According to r²SCAN, the CsCl-type RuAl(110)/7.9 B atoms per nm²/CsCl-type RuAl(110) junction (stack given from the bottom upwards, close-packed rows aligned) (remark: an idealized interface) has a mean Bader charge of the interlayer's B atoms of -0.36 e, a minimum B-Al distance of 2.17 angstrom and a minimum B-Ru distance of 2.01 angstrom.